magnesium oxide in Fm-3m, no. 225, Os dopant on a Mg site, charge +2, spin 1, about D4h symmetry, nucleus: Mg with 6 O at 2.04 to 2.17 Å, 3.04 Å from the atom with the most spin, mean of 8 alike by DD-PBE0 on HSE06 geometries (remark: the isotropic part lacks core polarization) => isotropic HFCC of magnesium-25 -0.88 MHz, anisotropic ²⁵Mg hyperfine coupling constant b (A∥ = a + 2b) -0.18 MHz